First-principles data

Calculations on SrLaCrO$_{4}$ (I4mm, tetragonal) with r²SCAN+U yield an electron density of states mass of 0.73 m_e, an effective density of conduction states at 300 K of 1.6e+19 per cm³, a distance to the next conduction band of its spin of 0.51 eV, a hole mass of 4.1 m_e, a hole density of states mass of 6.9 m_e and an effective density of valence states at 300 K of 4.6e+20 per cm³.
When Cs2PtF6 (P-3m1) is measured, the refractive index is 1.573 (single crystal, middle principal value). With r²SCAN shifted to the HSE06 gap, we obtain for Cs$_{2}$PtF$_{6}$ (Fm$\bar{3}$m, cubic) a refractive index at long wavelengths of 1.55, an electronic permittivity of 2.41, a refractive index at 589 nm of 1.57, a Abbe number of 59, an onset of direct absorption at 1 per μm of 7.32 eV and a calculated onset above band gap of 2.31 eV.
With DFT-r2SCAN, we obtain for Ru5Rh7 (Cmmm) a width of hyperbolic range of 0.00 eV and a mean interband ε2 from 800 to 2500 nm of 104.
With DFT-r2SCAN, we obtain for AgTe$_{2}$O$_{6}$ (P$\bar{3}$1m, trigonal) an electrons per atom (filled shells, Ag 4d) of 9.9, a band centre from the Fermi level (filled shells, Ag 4d) of -2.67 eV, an electrons per atom (filled shells, Te 5s) of 1.1, a band centre from the Fermi level (filled shells, Te 5s) of -11.56 eV, an electrons per atom (filled shells, Te 5p) of 1.4 and a band centre from the Fermi level (filled shells, Te 5p) of -8.08 eV.
Calculations on Ba$_{4}$TiAs$_{4}$ (P4$_{2}$/nmc, tetragonal) with r²SCAN+rVV10 yield a field gradient Vzz (Ba) of 4.08 ×10²¹ V/m², a field gradient's asymmetry (Ba) of 0.57, a quadrupole coupling size (Ba) of 23.3 MHz, a highest NQR line (Ba) of 12.3 MHz, a field gradient Vzz (Ti) of 1.06 ×10²¹ V/m² and a field gradient's asymmetry (Ti) of 0.00.
With DFT-r2SCAN, we obtain for YIrIn$_{2}$ (Cmcm, orthorhombic) a mean interband ε2 from 800 to 2500 nm of 26.
Calculations on Pu(TeO$_{3}$)$_{2}$ (P2$_{1}$/c, monoclinic) with DFT-HSE06 yield a calculated band gap of 2.79 eV.
With DFT-r2SCAN, we obtain for Ca5B3N6 (Im-3m) a mean Bader charge (Ca) of 1.49 e, a mean Bader charge (B) of 2.10 e and a mean Bader charge (N) of -2.29 e.
Calculations on Ag$_{2}$AuAsSe$_{4}$ (I$\bar{4}$, tetragonal) with r²SCAN+rVV10 yield a volume of 25.5 Å³ per atom.
Calculations on MnSb$_{3}$ (Im$\bar{3}$, cubic) with r²SCAN+rVV10 yield a largest spin moment within a sphere of 3.68 μB and a best other order less best altermagnet of -25 meV per magnetic atom.
With DFT-r2SCAN, we obtain for TiNbAu$_{6}$ (C2/m, monoclinic) a quadrupole coupling size (Nb) of 52.1 MHz and a highest NQR line (Nb) of 8.69 MHz.
Calculations on BaPr$_{2}$Sc$_{2}$O$_{7}$ (P4$_{2}$/mnm, tetragonal) with DFT-r2SCAN yield an electron density of states mass of 1.2 m_e, an effective density of conduction states at 300 K of 3.4e+19 per cm³, a distance to the next conduction band of 0.00 eV, a hole mass of 7.3 m_e, a hole density of states mass of 10 m_e and an effective density of valence states at 300 K of 7.9e+20 per cm³.
Calculations on BaMoF$_{7}$ (P2$_{1}$/m, monoclinic) with r²SCAN+U yield a mean spins with what they induce (Mo) of 1 μB.
Calculations on Sr2MgPd4Sn3 (P-4m2) with DFT-r2SCAN yield a states at Fermi level with spin-orbit coupling of 0.52 per eV per atom.
Calculations on Y$_{5}$Zn$_{4}$In (P4/mmm, tetragonal) with DFT-r2SCAN yield a colour CIELAB (L*) of 77, a colour CIELAB (a*) of 1, a colour CIELAB (b*) of 0.00 and a colour CIELAB (C*) of 1.
With DFT-r2SCAN, we obtain for Ta$_{2}$V$_{3}$Cu (P6$_{3}$/mmc, hexagonal) a states at the Fermi level of 0.81 per eV per atom.
With r²SCAN+U, we obtain for Rb$_{2}$GaNp$_{3}$O$_{12}$ (C2/m, monoclinic) a nearest neighbours (Np–O) of 1.91 Å, a nearest neighbours (Ga–O) of 1.96 Å and a nearest neighbours (Rb–O) of 3.16 Å.
With r²SCAN+U, we obtain for UCs2I2Cl4 (I4/mmm) a band centre from the valence band top (filled shells, I 5p) of -1.04 eV, an electrons per atom (filled shells, Cl 3p) of 5.4 and a band centre from the valence band top (filled shells, Cl 3p) of -2.53 eV.
Calculations on Tm$_{4}$RhIn (F$\bar{4}$3m, cubic) with DFT-r2SCAN yield a mean Bader basin volume (Tm) of 21.1 Å³, a mean Bader basin volume (Rh) of 31.8 Å³ and a mean Bader basin volume (In) of 33.8 Å³.
Calculations on Gd$_{2}$ZrO$_{5}$ (Cmcm, orthorhombic) with DFT-r2SCAN yield a bulk over shear modulus of 3.30, a longitudinal sound speed of 5.71 km/s, a transverse sound speed of 2.65 km/s, a mean sound speed of 2.99 km/s, a Debye temperature of 352 K and a minimum lattice thermal conductivity of 0.96 W/(m K).
With DFT-HSE06, we obtain for LiBaPuO$_{3}$ (P2$_{1}$/m, monoclinic) a calculated least direct gap of 1.65 eV.
With r²SCAN + SOC, we obtain for CdGaSbO5 (C2/c) a valence spin splitting of 0.00 meV, a valence spin splitting coefficient α of 0.00 eV Å, a conduction spin splitting of 0.00 meV and a conduction spin splitting coefficient α of 0.00 eV Å.
With r²SCAN+rVV10, we obtain for LiTlCdTe2 (C2/m) an energy above hull of 26 meV/atom, a cohesive energy of 2.70 eV/atom, a density of 6.27 g/cm³ and a formation energy with spin-orbit coupling of -0.605 eV/atom.
With DFT-r2SCAN, we obtain for WMnPt$_{4}$ (P4/mmm, tetragonal) an energy of formation of -0.43 eV per atom.